First-principles data

## hexagonal LaCd2ZnP3 [P63/mmc]
r2SCAN+rVV10 results
volume: 22.9 Å³ per atom